Computed values

a single B adatom on monolayer 1T-SnS2; r²SCAN+rVV10 (remark: may depend on the cell and k-mesh); shortest distance to an S atom at the most stable adsorption site 1.93 Å; zad − z_top(clean) at the lowest-energy site -0.50 Å; Bader charge at the lowest-energy site 1.06 e; magnitude of the Hirshfeld atomic spin population N↑ − N↓ of the adatom at the minimum-energy site 0.00 Bohr magnetons